{"compound": "pristine tungsten (110) substrate", "system": "surface W atom (bonded to 10 W, and to 2 C of the adsorbate; 0.1 Å above the adsorbate-free surface's top heavy atom; one of 2 alike) beside intact adsorbed benzene, θ = 0.88 nm⁻²", "method": "PBEsol ΔSCF on r2SCAN+rVV10 geometries", "remark": "its lab check passed, but had no case like this", "Fermi-referenced W 4f7/2 XPS binding energy calibrated to a single measured peak [eV]": 31.23, "W 4f7/2 core-level shift with respect to the substrate line [eV]": -0.16}
{"compound": "monoclinic HfO2(010) between W(110) electrodes", "system": "mean line of the regular W atoms inside the electrode in a stack", "method": "PBEsol ΔSCF on r2SCAN geometries", "remark": "one small model of the interface", "XPS binding energy of W 4f7/2 with respect to the Fermi level, calibrated to a single experimental line [eV]": 31.09}
{"compound": "Mo(110) with one threefold-site O atom per two top-layer Mo atoms (2×1 periodicity)", "system": "W atom (in C5O5W; bonded to 5 C, and to O of the surface) of reacted W(CO)6 (split into C5O5W (on Mo and O) and CO (on Mo)), θ = 0.89 nm⁻²", "method": "RPBE ΔSCF on r2SCAN+rVV10 geometries", "remark": "its lab check passed, but had no case like this; its calibration, in a metal, may not carry over; other products may be lower; less sure for a transition metal in a compound", "Fermi-referenced W 4f7/2 XPS binding energy calibrated to a single measured peak [eV]": 31.50}